Calculated properties

CaThI6 (space group No. 12) was studied in rVV10, where its lowest zone-center optical phonon frequency (negative if imaginary) equals 26.41 1/cm.